Simulation summary

CuAl$_{2}$ (I4/mcm, tetragonal), free-standing (101) slab, 1.12 nm thick,, 18 atomic layers thick, terminated on each side by Al 0.34 Å above the next Cu plane before relaxation, ordered top-side Cl adsorption at 4.3×10¹⁴ atoms/cm², [1-1-1] transport at 300 K by RPBE on rescaled r²SCAN geometries (remark: not checked against measurements; for the clean film: partly reconstructed from the ideal cut) => G$_{bal}$/G$_{bal}$,clean along the same crystal direction 0.817
Ru(0001), with a quarter layer of O in hcp hollows (2×2), C atom (bonded to 3 H and N; C-N 1.46 Å) of intact adsorbed Hf(NEtMe)4, coverage 0.57 per nm² by PBEsol ΔSCF on r²SCAN+rVV10 geometries (remark: its lab check passed, but had no case like this; the hole is probably overscreened in this small cell; a charge-transfer final state, so the main line may lie higher) => C 1s core-level binding energy relative to E$_{F}$ (calibrated against one experimental peak) 286.25 eV
a Si dangling bond (backed by three C) with Sb in place of the Si near the interface of nitrided SiO2 on the polar faces of 4H-SiC, 0.7 Å into the 4H-SiC from interface 1, the Si face, (0001), of 4H-SiC against nitrided SiO2 by HSE06 hybrid DFT (remark: one site in one model; one charge is only metastable; this method missed its lab check) => defect level (+2/+1) above E$_{V}$ of 4H-SiC -0.70 eV
(110) face of bare tantalum, ordered monolayer of the phosphonic acid C11H26NO3P (R-PO(OH)2 → RPO3H* + ½ H2, R = 11-aminoundecyl), surface density 4.35 molecules per nm², 1 in each cell by rev-vdW-DF2 (remark: this kind of calculation missed its lab check; such tilts were far too large) => chain tilt angle from the surface normal 37 °
loss of one O atom from adsorbed MoO$_{2}$ to the Mo(110) surface, leaving MoO* and O*, at a carbon precoverage of 7.1 atoms per nm², simulation cell of 1.12 nm² in the surface plane by optB88-vdW//rev-vdW-DF2 (remark: the same calculation in rev-vdW-DF2 missed its lab check on clean surfaces' barriers; the surface itself rearranges; the layer has a lower arrangement that the search missed; the search may have missed a lower arrangement of the layer; may include a further rebuilding of the surface) => activation energy from the adsorbed reactant 1.33 eV
dissociation of adsorbed Ir(CH$_{3}$C(O)CHC(CH$_{2}$)O) into Ir* and CH$_{3}$C(O)CHC(CH$_{2}$)O* on Ir(100) by optB88-vdW//rev-vdW-DF2 (remark: the same calculation in rev-vdW-DF2 missed its lab check; the barrier may be too low, as DFT didn't follow the whole path) => activation energy from the adsorbed reactant 0.69 eV
interstitial O near the interface of SiO2 on Si3N4, 0.5 Å into the amorphous SiO2 from interface 2, bonded to 2 Si at charge +2, bonded to 2 Si at charge -2, Fermi level at the VBM of amorphous Si3N4, against O2 molecules by HISS (remark: one site in one model; its depth differs with its charge; not checked against measurements) => formation energy, charge state -2 4.23 eV
ZB GaAs, substitutional tantalum impurity at the gallium site (Ta$_{\mathrm{Ga}}$), charge +1, spin 1/2, about D2d symmetry, nucleus: As with 4 Ga at 2.45 to 2.46 Å, 4.7 Å from the atom with the most spin, mean of 8 alike by r²SCAN on HSE06 geometries (remark: the isotropic part lacks core polarization; in a test radical the isotropic part was over 25% off the all-electron value) => isotropic part of the ⁷⁵As hyperfine interaction 1.88 MHz, axial hyperfine interaction parameter b for ⁷⁵As (where A∥ = a + 2b) 0.70 MHz
NiAl (Pm-3m), Sb migration by the vacancy mechanism, on Al's site, paired with a vacancy of Al, rich limits set by the pure elements or spontaneous vacancies, ignoring other compounds by optB86b-vdW on r²SCAN geometries (remark: the same calculation in r2SCAN missed its lab check; an upper bound; diffusion in real samples may be far faster) => diffusion activation energy at the equilibrium vacancy concentration under Ni-rich conditions 2.24 eV, diffusion activation energy at the equilibrium vacancy concentration under Al-rich conditions 3.31 eV
gaseous RuH(cymene)Br, cymene: p-cymene by ωB97X-D3(BJ) => dipole moment μ 6.65 D
alpha-quartz SiO$_{2}$ (P3$_{2}$21, trigonal), interstitial boron atom (B$_{\mathrm{i}}$), total magnetic moment 0 μB for q = +3 and 1 μB for q = +2 by DD-r²SCAN (remark: one charge is never the lowest (negative U); an unsure charge correction; such values missed their lab check) => energy released on relaxing charge state +3 from the equilibrium geometry of charge state +2 to its own 3.88 eV
TaN(100) (cubic, clean, distorted), C atom (bonded to H and 2 C, and to Ta of the surface; C-C 1.45 to 1.46 Å, C-surface Ta 2.36 Å; one of 2 alike) of intact adsorbed CoCp2, coverage 0.65 × 10¹⁴ cm⁻² by PBEsol ΔSCF on r²SCAN+rVV10 geometries (remark: not checked against measurements; the thin slab distorts; the surface is metastable, as it has a lower form; partly dissociated, with a bond stretched by over 18%; the slab is probably too thin, so it may be 0.4 eV off) => work-function-corrected C 1s binding energy shift vs. C with 4 bonded H neighbours in CH$_{4}$ vapour (Φ of the adsorbate-free surface added) -3.22 eV